First-principles data

cubic BN (F-43m), in tension along [100], other stresses relaxed
functional: HSE06 on r²SCAN geometries
remark: the same calculation in r2SCAN missed its lab check; in r2SCAN an instability sets in before the peak
tensile σ_ideal (estimated at r2SCAN ε_peak): 200.0 GPa

InP (F-43m), ordered alloy formed by replacing 1 out of every 4 In atoms with Ga, neutral In3GaP4 cell of symmetry P-43m, in tension along [111], other stresses relaxed
functional: RPBE
remark: not checked against measurements; earlier instabilities weren't tested
ideal tensile strength (first maximum of the true stress): 9.19 GPa
engineering strain at the peak of the tensile stress–strain curve: 13.1 %
relative change in ideal tensile strength (ITS) compared with the undoped material: -1.2 %

GaAs (F-43m), under a constant hydrostatic pressure of 4 GPa, in tension along [100], other stresses relaxed, stress and strain counted from the hydrostatic state
functional: PBEsol
remark: not checked against measurements
ideal tensile strength (first maximum of the true stress): 20.2 GPa
engineering strain at the peak of the tensile stress–strain curve: 27.5 %

cubic AlAs (F-43m), in tension along [110], other stresses relaxed
functional: HSE06 on r²SCAN geometries
remark: the same calculation in r2SCAN missed its lab check
tensile σ_ideal (estimated at r2SCAN ε_peak): 16.2 GPa

cubic TiN (Fm-3m), under a constant hydrostatic tension of 2 GPa, in tension along [111], other stresses relaxed, stress and strain counted from the hydrostatic state
functional: RPBE
remark: not checked against measurements; in r2SCAN an instability sets in before the peak
ideal tensile strength (first maximum of the true stress): 93.7 GPa
engineering strain at the peak of the tensile stress–strain curve: 42.5 %

tetragonal WSi₂ (I4/mmm), C11b structure, under a constant hydrostatic pressure of 8 GPa, in tension along [001], other stresses relaxed, stress and strain counted from the hydrostatic state
functional: r2SCAN
remark: not checked against measurements; in r2SCAN an instability sets in before the peak
ideal tensile strength (first maximum of the true stress): 45.9 GPa
engineering strain at the peak of the tensile stress–strain curve: 17.5 %

trigonal SiO₂ (P3₁21), α-quartz structure, in tension along [10-10], other stresses relaxed
functional: r2SCAN
remark: this method missed its lab check; another distortion may set in much earlier; the crystal gives way abruptly
ideal tensile strength (first maximum of the true stress): 68.3 GPa

rhombohedral LiTaO₃ (R3c), LiNbO3-type structure, in tension along [10-11], other stresses relaxed
functional: RPBE
remark: the same calculation in r2SCAN missed its lab check; the structure may change to another form before the highest stress; the functionals may not fail in the same way; in r2SCAN an instability sets in before the peak
ideal tensile strength (first maximum of the true stress): 9.46 GPa

hexagonal TaN (P-6m2), WC-type structure, in tension along [2-1-10], other stresses relaxed
functional: PBEsol
remark: the same calculation in r2SCAN missed its lab check
ideal tensile strength (first maximum of the true stress): 64.9 GPa

Al (Fm-3m), in tension along [100], other stresses relaxed
functional: PBEsol
remark: the same calculation in r2SCAN missed its lab check; in r2SCAN an instability sets in before the peak
ideal tensile strength (first maximum of the true stress): 13.4 GPa

Si (Fd-3m), ordered alloy formed by replacing 1 out of every 16 Si atoms with C, neutral Si15C cell of symmetry F-43m, in tension along [111], other stresses relaxed
functional: r2SCAN
remark: not checked against measurements; the structure may change to another form before the highest stress; earlier instabilities weren't tested
ideal tensile strength (first maximum of the true stress): 17.2 GPa
engineering strain at the peak of the tensile stress–strain curve: 20 %
relative change in ideal tensile strength (ITS) compared with the undoped material: -19.7 %

AlN (P6₃mc), ordered alloy formed by replacing 1 out of every 8 Al atoms with B, wurtzite structure, neutral Al7BN8 cell of symmetry P3m1, in tension along [0001], other stresses relaxed
functional: r2SCAN
remark: not checked against measurements; earlier instabilities weren't tested; the crystal gives way abruptly
ideal tensile strength (first maximum of the true stress): 27.8 GPa
engineering strain at the peak of the tensile stress–strain curve: 8.8 %

Ge (Fd-3m), in tension along [110], other stresses relaxed
functional: HSE06 on r²SCAN geometries
remark: the same calculation in r2SCAN missed its lab check
tensile σ_ideal (estimated at r2SCAN ε_peak): 14.1 GPa

Σ11 (113)[1-10] symmetric tilt grain boundary in fcc Ir, pulled along its normal at 0 K with the lateral lattice held, 22-site bicrystal 2.7 Å across at its narrowest with boundaries 13 Å apart, 450 eV cutoff
functional: PBEsol
remark: not checked against measurements; usually a few % past an instability
ideal tensile strength (maximum normal stress): 40.0 GPa

Ga2O3 (C2/m), β-gallia-type structure, axes b < c < a, β = 104°, in tension along [101], other stresses relaxed
functional: PBEsol
remark: the same calculation in r2SCAN missed its lab check
ideal tensile strength (first maximum of the true stress): 11.8 GPa

cubic Cu (Fm-3m), under a constant hydrostatic pressure of 4 GPa, in tension along [100], other stresses relaxed, stress and strain counted from the hydrostatic state
functional: r2SCAN
remark: not checked against measurements; in r2SCAN an instability sets in before the peak
ideal tensile strength (first maximum of the true stress): 31.9 GPa
engineering strain at the peak of the tensile stress–strain curve: 37.5 %

hexagonal MoP (P-6m2), WC-type structure, in tension along [2-1-10], other stresses relaxed
functional: PBEsol
remark: the same calculation in r2SCAN missed its lab check
ideal tensile strength (first maximum of the true stress): 22.5 GPa

interstitial O at the Σ7 (321)[-111] symmetric tilt grain boundary in bcc W, one O atom per 0.38 nm² of boundary, pulled along its normal at 0 K with the lateral lattice held, 60-site bicrystal 5.5 Å across at its narrowest with boundaries 13 Å apart
functional: PBEsol
remark: not checked against measurements; usually a few % past an instability
ideal tensile strength (maximum normal stress): 30.6 GPa

GaN (P6₃mc), ordered alloy formed by replacing 1 out of every 4 Ga atoms with Sc, wurtzite structure, neutral Ga3ScN4 cell of symmetry P3m1, Sc fills whole (0001) planes, in tension along [0001], other stresses relaxed
functional: RPBE
remark: not checked against measurements; earlier instabilities weren't tested
ideal tensile strength (first maximum of the true stress): 23.6 GPa
engineering strain at the peak of the tensile stress–strain curve: 13.8 %
relative change in ideal tensile strength (ITS) compared with the undoped material: -9.8 %

rhombohedral LiNbO₃ (R3c), LiNbO3-type structure, in tension along [2-1-13], other stresses relaxed
functional: RPBE
remark: the same calculation in r2SCAN missed its lab check
ideal tensile strength (first maximum of the true stress): 4.14 GPa

trigonal La₂O₃ (P-3m1), A-type structure, in tension along [0001], other stresses relaxed
functional: PBEsol
remark: the same calculation in r2SCAN missed its lab check
ideal tensile strength (first maximum of the true stress): 11.6 GPa

Ru (Fm-3m), in tension along [100], other stresses relaxed
functional: RPBE
remark: the same calculation in r2SCAN missed its lab check; in r2SCAN an instability sets in before the peak
ideal tensile strength (first maximum of the true stress): 44.0 GPa

CoSi2 (Fm-3m), fluorite-type structure, in tension along [210], other stresses relaxed
functional: RPBE
remark: the same calculation in r2SCAN missed its lab check; in r2SCAN an instability sets in before the peak
ideal tensile strength (first maximum of the true stress): 27.6 GPa

hexagonal WC (P-6m2), WC-type structure, in tension along [10-10], other stresses relaxed
functional: r2SCAN
remark: this method missed its lab check
ideal tensile strength (first maximum of the true stress): 78.3 GPa
σ_ideal/E: 0.122

NiAl (Pm-3m), in tension along [111], other stresses relaxed
functional: PBEsol
remark: the same calculation in r2SCAN missed its lab check; in r2SCAN an instability sets in before the peak
ideal tensile strength (first maximum of the true stress): 23.4 GPa

Si substituting for Mo at the Σ3 (111)[1-10] symmetric tilt grain boundary in bcc Mo, one Si atom per 0.17 nm² of boundary, pulled along its normal at 0 K with the lateral lattice held, 30-site bicrystal 4.5 Å across at its narrowest with boundaries 14 Å apart
functional: r2SCAN
remark: not checked against measurements; usually a few % past an instability
ideal tensile strength (maximum normal stress): 28.7 GPa